Simulation summary

initially bare Cu(111), then modified (added N: 4.6 per nm²), recoil ejection of N from the surface, kick along the outward normal to the N atom, which has 4 N-Cu bonds to the surface and lies 0.03 Å below the highest atom, 0.66 nm² cell at 0 K, one trajectory after a recoil of 5.551 eV by r2SCAN molecular dynamics => max. N restoring force 4.30 eV/Å, vertical rise Δz of N at maximum force 0.89 angstrom, angle between the flight direction and the surface normal as the N comes clear 27 degrees, tangential kinetic energy of the nitrogen atom as it breaks free of the surface 0.12 eV, slab kinetic energy as the N atom clears the surface 0.20 eV, maximum displacement magnitude among slab atoms when the N recoil has just cleared the surface 0.31 angstrom